Simulation summary

Crystal, Space group, Functional, Elastic tensor component C11 [GPa], Elastic tensor component C12 [GPa], Elastic tensor component C13 [GPa], Elastic tensor component C22 [GPa], Elastic tensor component C23 [GPa], Elastic tensor component C33 [GPa]
Cr(O2)F4, P-1, r2SCAN+rVV10, 125, 11.8, 4.5, 29.8, 5.0, 24.8